First-principles data

At the r²SCAN+rVV10//rev-vdW-DF2 level, NH2(ads) → NH(ads) + H(ads) on Mo(110) with a preadsorbed NH density of 7.1 nm⁻² (cell cross-section 1.12 nm^2) (remark: the same calculation in rev-vdW-DF2 missed its lab check on clean surfaces' barriers; the layer has a lower arrangement that the search missed; the barrier may be too high, as the path starts above the reactants' lowest state; the layer rearranges into a lower form than its reference; the search may have missed a lower arrangement of the layer) shows a reaction barrier measured from the adsorbed reactant of 0.70 eV and a transition-state destabilisation relative to the clean surface, both energies referenced to the gas (positive = less stable) of 0.43 eV.

At the r²SCAN+rVV10 level, the etch step *RuO3 + *Cl → RuO3Cl(g) (the Ru is an adatom, and takes Cl from the terrace) on Ru(0001) with 4.0 Cl per nm² on its terrace (1.01 nm² cell) (remark: a structure isn't fully relaxed) shows a zero-point-energy contribution to the activation barrier of -0.05 eV.

At the rev-vdW-DF2 level, the band of the umbrella of CH3 bonded to C (mixed with the wag of CH2 bonded to C and N; 3 modes per cell) at the reacting site after the step O-H* + Hf(NEtMe)4 → O-Hf(NEtMe)3* + HNEtMe on (2×1)-reconstructed Si(100) surface with each dimer capped by one OH and one H and all OH on the same side of the row (supercell cross-section 1.2 nm²) (remark: not checked against measurements; the product may have lower forms) shows an infrared intensity per cell for polarization perpendicular to the surface of 6.3 km/mol.

According to transition-state theory on HSE06-D3(BJ)//r²SCAN+rVV10, the reaction [C2H3O2]* + Hf(OtBu)4 → OtBu* + [C2H3O2]Hf(OtBu)3 (Hf(OtBu)4 = tetrakis(tert-butoxo)hafnium) at a full inhibitor layer of acetic acid (bound by AcOH + OH* → C2H3O2* + H2O; 3.4 per nm²) on amorphous SiO2 with 4.1 OH per nm² (1.45 nm² cell, gas at 10 Pa) (remark: not checked against measurements; an unconfirmed saddle; one patch of a glass that a learned potential made; the slab has a lower form; with estimated vibrations) has a log10(r_net / s⁻¹) per site at 150 °C, competing reactions neglected of -8.4, a log10(r_net / s⁻¹) per site at 250 °C, competing reactions neglected of -7.9 and a log10(r_net / s⁻¹) per site at 350 °C, competing reactions neglected of -7.6.

At the DFT-HSE06 level, Cu_N in free-standing monolayer h-BN (remark: not checked against measurements) shows a formation energy when neutral (from fcc Cu and N2 gas) of 8.78 eV.

At the LAK on r²SCAN geometries level, heavily hydrogen-doped SnO2 (P42/mnm) with 1.04% oxygen-site substitution (5.7×10²⁰ cm⁻³) (neutral dopants in a periodic supercell, undoped r2SCAN lattice parameters, without SOC) (remark: not checked against measurements) shows a number of free electrons per dopant atom of 1.

At the ωB97M(2)//PBE0-D3(BJ) level, the gas-phase reaction Zn(NiPr2)2 → ZnH(NiPr2) + iPrN=CMe2 (remark: not checked against measurements) shows a ΔH_rxn at 298 K of 92.4 kJ/mol.

According to DFT-PBEsol, polar orthorhombic (Pca21) HfO2 (epitaxially strained to the (011) plane of the polar phase at +3% biaxial strain, in its own lowest-energy orientation) (remark: not checked against measurements) has a shortest lattice parameter of the pseudocubic cell of 5.030 Å, an intermediate pseudocubic lattice parameter of 5.073 Å and a long-axis lattice parameter of the pseudocubic cell of 5.385 Å.